Zr₃S₅Te (space group P3m1, No. 156), +3% uniaxial strain along [11-20], other dimensions held | MN12-SX | density of states within about 0.2 eV of the Fermi level 0.098 states/eV per atom
MgCuZnCdSe₄ (space group I4̄, No. 82), at 2 GPa | GAM | density of states within about 0.2 eV of the Fermi level 0.770 states/eV per atom
rocksalt InAs (space group Fm3̄m, No. 225), -1.5% uniaxial strain along [110] | LDA | density of states within about 0.2 eV of the Fermi level 0.567 states/eV per atom | mean Fermi velocity 8.607 10⁵ m/s
YHfCu₄Al₂ (space group P6̄m2, No. 187) | SOGGA11 | density of states within about 0.2 eV of the Fermi level 0.377 states/eV per atom
AgSn₂ (space group Fm3̄m, No. 225), on the lattice of CuSn2 | HISS (remark: doubtful) | density of states within about 0.2 eV of the Fermi level 0.396 states/eV per atom | mean Fermi velocity 12.71 10⁵ m/s
Cd₂GaAl₂ (space group P2/m, No. 10) | r2SCAN+rVV10 | density of states within about 0.2 eV of the Fermi level 0.383 states/eV per atom
NbRu₃Co₂ (space group P6̄m2, No. 187) | r2SCAN | density of states within about 0.2 eV of the Fermi level 1.099 states/eV per atom | spin polarisation near the Fermi level 1.20 % | largest spin moment on one atom 1.821 μB
B19 VPt, -0.8% uniaxial strain along [010] | LDA | density of states within about 0.2 eV of the Fermi level 0.982 states/eV per atom | mean Fermi velocity 3.171 10⁵ m/s
Hf₂Nb₂Cu (space group I4/mmm, No. 139) | r2SCAN+SOC | density of states within about 0.2 eV of the Fermi level 0.886 states/eV per atom
kotulskite (PdTe) (space group P63/mmc), +2.4% uniaxial strain along [1-100] | HSE12 | density of states within about 0.2 eV of the Fermi level 0.344 states/eV per atom | energy relative to the unstrained cell 0.220 meV/atom | uniaxial stress, positive in tension 0.484 GPa
TiNbRu₂ (space group P4/mmm, No. 123), +1.2% shear strain between [100] and [001] | r2SCAN | density of states within about 0.2 eV of the Fermi level 0.950 states/eV per atom | mean Fermi velocity 3.338 10⁵ m/s | energy relative to the unstrained cell 0.601 meV/atom | shear stress 1.040 GPa
ScLa₂Ga₃ (space group P4/mmm, No. 123) | PBEsol | density of states within about 0.2 eV of the Fermi level 0.606 states/eV per atom | shear modulus (Hill average) 32.18 GPa | Young's modulus (Hill average) 82.95 GPa | elastic constant C11 83.03 GPa | elastic constant C12 56.35 GPa | elastic constant C13 52.69 GPa
D022 NbGa₃, +1.6% uniaxial strain along [001] | HSEsol | density of states within about 0.2 eV of the Fermi level 0.101 states/eV per atom | energy relative to the unstrained cell 3.427 meV/atom | uniaxial stress, positive in tension 4.429 GPa
Ti₄MoCu₃ (space group P4mm, No. 99) | LDA | density of states within about 0.2 eV of the Fermi level 0.889 states/eV per atom
A15 Nb3Si (space group Pm-3n) | r2SCAN+rVV10 | density of states within about 0.2 eV of the Fermi level 1.240 states/eV per atom
LaRu₂RhB₂ (space group Cmmm, No. 65) | M06-SX | density of states within about 0.2 eV of the Fermi level 0.229 states/eV per atom
Hf₂RuPd (space group Fm3̄m, No. 225) | MS2 | density of states within about 0.2 eV of the Fermi level 0.725 states/eV per atom | mean Fermi velocity 4.641 10⁵ m/s
Ta₂VGeSi₅ (space group C2, No. 5) | OFR2 | density of states within about 0.2 eV of the Fermi level 0.405 states/eV per atom
η-AuSn4 (space group Ccce), +3% uniaxial strain along [100], other dimensions held | LDA | density of states within about 0.2 eV of the Fermi level 0.496 states/eV per atom
LaIrZn (space group P6̄m2, No. 187), +2.4% uniaxial strain along [1-100], other dimensions held | rev-vdW-DF2 | density of states within about 0.2 eV of the Fermi level 0.511 states/eV per atom | mean Fermi velocity 4.183 10⁵ m/s | energy relative to the unstrained cell 5.353 meV/atom | uniaxial stress, positive in tension 2.972 GPa
Zr4SnPN2 (space group P-6m2) | r2SCAN | density of states within about 0.2 eV of the Fermi level 0.323 states/eV per atom
ZrTa₃C₄ (space group Pm3̄m, No. 221) | r2SCAN | density of states within about 0.2 eV of the Fermi level 0.277 states/eV per atom
Mo2Si3C5 (space group R3m), -0.5% uniaxial strain along [0001] | HSE06 | density of states within about 0.2 eV of the Fermi level 0.217 states/eV per atom | energy relative to the unstrained cell 0.362 meV/atom | uniaxial stress, positive in tension -2.208 GPa
HfZrZn₂Cu₂Al₂ (space group P4̄m2, No. 115) | PBEsol | density of states within about 0.2 eV of the Fermi level 0.308 states/eV per atom | shear modulus (Hill average) 40.51 GPa | Young's modulus (Hill average) 110.0 GPa | elastic constant C11 190.5 GPa | elastic constant C12 84.44 GPa | elastic constant C13 109.5 GPa
Ta₃Mo₅ (space group P4mm, No. 99) | LAK | density of states within about 0.2 eV of the Fermi level 0.506 states/eV per atom
NbRh2Cu (space group P4/mmm), on the lattice of ZrRh2Cu | LDA | density of states within about 0.2 eV of the Fermi level 0.278 states/eV per atom | mean Fermi velocity 4.733 10⁵ m/s
Au₂InSn₂Sb (space group P4̄m2, No. 115) | r2SCAN+SOC | density of states within about 0.2 eV of the Fermi level 0.397 states/eV per atom
WC-type ZrTe | WC | density of states within about 0.2 eV of the Fermi level 0.169 states/eV per atom | mean Fermi velocity 2.685 10⁵ m/s
Ca₂Rh₃Ni (space group R3̄m, No. 166), +1% uniaxial strain along [1-100] | r2SCAN+rVV10 | density of states within about 0.2 eV of the Fermi level 0.807 states/eV per atom | energy relative to the unstrained cell 0.757 meV/atom | uniaxial stress, positive in tension 1.508 GPa
BaPdAgZn (space group R3m, No. 160) | r2SCAN-L | density of states within about 0.2 eV of the Fermi level 0.421 states/eV per atom | mean Fermi velocity 5.675 10⁵ m/s
LaGa₆Si (space group P4/mmm, No. 123) | HSE06 (remark: doubtful) | density of states within about 0.2 eV of the Fermi level 0.312 states/eV per atom
Sr₃PdAl₃Ge₂ (space group P6̄2m, No. 189) | LDA (remark: doubtful) | density of states within about 0.2 eV of the Fermi level 0.407 states/eV per atom